Calculated properties

MACE-MPA-0 (machine-learned potential) predicts that tetragonal Ba2TiSnO6 in P4/mmm (same cell size and shape as Sr2TiSnO6) has a bulk modulus K of 200 GPa.